Task: estimate the LDA result for Ga2BSb3 (P3m1, #156).
Answer: atomic volume 24.1 Å^3/atom

Task: estimate the PBEsol+D3(BJ) result for BaRaCaSO6 (F-43m, #216).
Answer: atomic volume 12.7 Å^3/atom

Task: estimate the r²SCAN result for Ta4N3 (I4/mmm, #139).
Answer: atomic volume 11.8 Å^3/atom

Q: What does HSE give for Ta2CoRu5 (I4/mmm, #139) (at 6 GPa)?
A: The atomic volume is 13.6 Å^3/atom.